Simulation summary

According to HSE06 hybrid DFT, interstitial Zn in GeSi3 in P-4m2 (an ordered alloy) has a nearest-neighbor Zn-Si distance (charge state +2) of 2.49 angstrom and a nearest-neighbor Zn-Si distance (charge state 0) of 2.45 angstrom.